α-phase AlF3(11-20), reaction Al* + F* + Ga(NMe2)3(g) → Al(NMe2)* + GaF(NMe2)2(g) at a top Al atom (originally bonded to 5 F), 1.39 nm² surface cell; r²SCAN+rVV10 (remark: not checked against measurements); reaction energy of the ligand's uptake -0.06 eV
β-ZrF4(-111) surface, reaction Zr* + F* + SiBr4(g) → ZrBr* + SiFBr3(g) at a top Zr atom (originally bonded to 6 F), 1.80 nm² surface cell; ωB97M-V//r²SCAN+rVV10 (remark: not checked against measurements); reaction energy of the ligand's uptake -0.23 eV
amorphous form of HfF4, reaction Hf* + pyridine(g) → Hf(py)* (py = pyridine) at a top Hf atom (originally bonded to 6 F), 1.39 nm² surface cell; ωB97M-V//r²SCAN+rVV10 (remark: not checked against measurements; one site of one small amorphous model); reaction energy of the ligand's uptake -1.84 eV
LaF3(0001) surface, reaction La* + F* + H2(g) → LaH* + HF(g) at a top La atom (originally bonded to 9 F), 1.33 nm² surface cell; HSE06-D3(BJ)//r²SCAN+rVV10 (remark: not checked against measurements); reaction energy of the ligand's uptake 2.00 eV
CaF2(111) surface, reaction Ca* + F* + HBr(g) → CaBr* + HF(g) at a top Ca atom (originally bonded to 7 F), 1.52 nm² surface cell; RPBE//r²SCAN+rVV10 (remark: not checked against measurements); reaction energy of the ligand's uptake -0.01 eV
fluorine-terminated m-ZrO2(-111) with a F surface density of 18.0 nm⁻², reaction Zr(HCOO)2* + F* + HCOOH(g) → Zr(HCOO)3* + HF(g) at a top Zr atom (originally bonded to already come out onto the surface, 6.4 Å from its site, and has 6 F), with surface reconstruction, 1.33 nm² surface cell; rev-vdW-DF2//r²SCAN+rVV10 (remark: not checked against measurements; includes a rearrangement of the surface; the surface has many rebuilt forms, and lower ones may exist; the surface is metastable, as it has a lower form); reaction energy of the ligand's uptake 0.11 eV
MgCl2(10-14) surface, reaction Mg* + PEt3(g) → Mg(PEt3)* at a top Mg atom (originally bonded to 5 Cl), 1.56 nm² surface cell; ωB97M-V//r²SCAN+rVV10 (remark: not checked against measurements); reaction energy of the ligand's uptake -1.34 eV
adatom on Mo(110), reaction Mo(HCOO)* + HCOOH(g) → Mo(HCOO)2* + 0.5 H2(g) at the added Mo atom (originally bonded to 4 Mo), 1.75 nm² surface cell; RPBE//r²SCAN+rVV10 (remark: not checked against measurements; a state may be metastable); reaction energy of the ligand's uptake -1.43 eV